First-principles data

When In2AlP3 (Cmc21) is calculated with HSE06 with spin-orbit coupling where it matters, averaged at 300 K, over all directions, the average hole effective mass (HSE06) is 0.79 m0. When InAlN2 (Pna21) is calculated with HSE06 with spin-orbit coupling where it matters, averaged at 300 K, over all directions, the average hole effective mass (HSE06) is 2.05 m0. We ran HSE06 with spin-orbit coupling where it matters, averaged at 300 K, over all directions on AgMgBeAlTe4 (Pc) (carriers: holes) and found that its average hole effective mass (HSE06) is 0.59 m0. When chalcopyrite silver aluminium sulfide is calculated with HSE06 with spin-orbit coupling where it matters, averaged at 300 K, over all directions, the average hole effective mass (HSE06) is 1.98 m0. We ran HSE06 with spin-orbit coupling where it matters, averaged at 300 K, over all directions on Be3WN4 (I-42m) and found that its average hole effective mass (HSE06) is 0.97 m0. We ran HSE06 with spin-orbit coupling where it matters, averaged at 300 K, over all directions on MgZn2BeTe4 (I-4) and found that its average hole effective mass (HSE06) is 0.57 m0. We ran HSE06 with spin-orbit coupling where it matters, averaged at 300 K, over all directions on MgCdZn2Be4Te8 (P-4) (carriers: holes) and found that its average hole effective mass (HSE06) is 0.49 m0. We ran HSE06 with spin-orbit coupling where it matters, averaged at 300 K, over all directions on TlGeF3 (R3m) and found that its average hole effective mass (HSE06) is 2.01 m0. When MgBe3TeSe3 (Pmn21) (carriers: holes) is calculated with HSE06 with spin-orbit coupling where it matters, averaged at 300 K, over all directions, the average hole effective mass (HSE06) is 0.62 m0. When Th2N2Te (I4/mmm) is calculated with HSE06 with spin-orbit coupling where it matters, averaged at 300 K, over all directions, the average hole effective mass (HSE06) is 0.36 m0. When NH4TlGe2Cl6 (Pc) (carriers: holes) is calculated with HSE06 with spin-orbit coupling where it matters, averaged at 300 K, over all directions, the average hole effective mass (HSE06) is 0.61 m0. When MgBeTe2 (I-42d) is calculated with HSE06 with spin-orbit coupling where it matters, averaged at 300 K, over all directions, the average hole effective mass (HSE06) is 0.62 m0. We ran HSE06 with spin-orbit coupling where it matters, averaged at 300 K on RbLiSe (P4/nmm) (carriers: holes) and found that its average hole effective mass (HSE06) is 1.05 m0. When Be4TeS3 (Pmn21) is calculated with HSE06 with spin-orbit coupling where it matters, averaged at 300 K, over all directions, the average hole effective mass (HSE06) is 0.63 m0. When chalcopyrite copper aluminum ditelluride is calculated with HSE06 with spin-orbit coupling where it matters, averaged at 300 K, over all directions, the average hole effective mass (HSE06) is 0.51 m0. When GePH4Cl3 (R3m) is calculated with HSE06 with spin-orbit coupling where it matters, averaged at 300 K, over all directions, the average hole effective mass (HSE06) is 0.30 m0. We ran HSE06 with spin-orbit coupling where it matters, averaged at 300 K, over all directions on CaMg2Te3 (P63/mmc) and found that its average hole effective mass (HSE06) is 0.67 m0. When CuAl3P2Se2 (P-4m2) is calculated with HSE06 with spin-orbit coupling where it matters, averaged at 300 K, over all directions, the average hole effective mass (HSE06) is 1.15 m0. We ran HSE06 with spin-orbit coupling where it matters, averaged at 300 K, over all directions on Mg6ZnAlSbTe7 (Pmn21) and found that its average hole effective mass (HSE06) is 0.39 m0. We ran HSE06 with spin-orbit coupling where it matters, averaged at 300 K, over all directions on SrMgSbBr (R-3m) and found that its average hole effective mass (HSE06) is 0.50 m0. We ran HSE06 with spin-orbit coupling where it matters, averaged at 300 K, over all directions on chalcopyrite CdSiAs2 (I-42d) and found that its average hole effective mass (HSE06) is 0.29 m0. We ran HSE06 with spin-orbit coupling where it matters, averaged at 300 K, over all directions on GaAlAs2 (P63mc) and found that its average hole effective mass (HSE06) is 0.53 m0. When zinc-blende beryllium selenide is calculated with HSE06 with spin-orbit coupling where it matters, averaged at 300 K, over all directions, the average hole effective mass (HSE06) is 0.54 m0. We ran HSE06 with spin-orbit coupling where it matters, averaged at 300 K, over all directions on ZnBe3Se4 (Cm) and found that its average hole effective mass (HSE06) is 0.50 m0.